InGaZnO₄ in a low-density amorphous state at 4.75 g/cm³, In atom (neighbours O at 2.07, 2.08, 2.15, 2.18 and 2.36 Å; nearest metal Zn at 3.04 Å; 2.5 Å from the defect) at an O vacancy (charge +1; the missing O was bonded to 2 In and 1 Zn; nearest metals In at 2.0 Å, In at 2.5 Å, Zn at 2.7 Å, Ga at 3.3 Å and In at 3.6 Å)
functional: r²SCAN
remark: not checked against measurements; a learned potential made the glass; this method's Ga and In couplings were 30 to 70% too small in two measured radicals; the isotropic part lacks core polarization; this form is never the stable one in HSE06
a_iso(¹¹⁵In): 21.2 MHz
principal value of A(¹¹⁵In) with the smallest magnitude: 17.4 MHz
intermediate-magnitude principal value of the ¹¹⁵In hyperfine tensor: 18.6 MHz
¹¹⁵In hyperfine coupling tensor principal component (largest in magnitude): 27.7 MHz